Calculated properties

1. Cu11GdO16P4 (Pm): DFT-r2SCAN density 5.07 g/cm³, energy above competing phases 160 meV/atom, cohesive energy 4.77 eV/atom
2. cubic Al3Ti(111) slab: DFT-r2SCAN work function 4.4 eV